Calculated properties

Ca5Ti4O13 [Cmc21]; PBEsol (remark: this method missed its lab check); calculated band gap: 2.49 eV